{"formula": "vacancy on the C site near the interface of SiO2 on the polar faces of 4H-polytype SiC, model 3", "case": "4H-SiC(0001)/SiO2, Si face, interface 1, 1.2 Å inside the SiC, site coordination 4 Si", "xc": "r²SCAN", "remark": "one site in one model; not converged with the cell's size; the same calculation in HSE06 missed its lab check", "effective correlation energy U_eff at charge state -1 [eV]": 0.17}